Computed values

Y₂IrSi (No. 38), uniaxially strained by +2% along [001]; HISS; density of states within about 0.2 eV of the Fermi level: 0.419 states/eV per atom; mean Fermi velocity: 4.141 10⁵ m/s; energy relative to the unstrained cell: 2.306 meV/atom; uniaxial stress, positive in tension: 1.708 GPa
LaTaNbAu2 (I-4m2); HSE06 (remark: doubtful: the cell is unstable against strain in DFT); elastic constant C11: 110.2 GPa; elastic constant C12: 139.4 GPa; elastic constant C13: 108.7 GPa; elastic constant C33: 158.0 GPa; elastic constant C44: 42.35 GPa
MoVS3Te (P3m1); rVV10; lattice constant a: 3.310 Å; lattice constant c: 12.73 Å; density: 5.095 g/cm³; mean distance to the nearest neighbour: 2.465 Å
SrNbP₂O₈ (No. 12); PBEsol; shear modulus (Hill average): 38.14 GPa; Young's modulus (Hill average): 96.16 GPa; Poisson's ratio (Hill average): 0.261; longitudinal speed of sound in a polycrystal: 5.575 km/s; transverse speed of sound in a polycrystal: 3.172 km/s; elastic Debye temperature: 440.6 K
TaNb₂Cr₂Mo (No. 65), ε_biax = -2.4% in the (010) plane; PBEsol; density of states within about 0.2 eV of the Fermi level: 0.754 states/eV per atom; energy relative to the unstrained cell: 20.11 meV/atom; mean in-plane stress, positive in tension: -9.345 GPa
LiYCl₄ (No. 12); r2SCAN+D3(BJ) (remark: doubtful); mean electron mass: 1.18 m_e
PbAg₂Se₂ (No. 139); PET-OMat-S (machine-learned potential) (remark: without LO-TO splitting); top optical phonon: 154 cm-1
Cs₂AgInCl₆ double perovskite; LDA; calculated band gap: 0.77 eV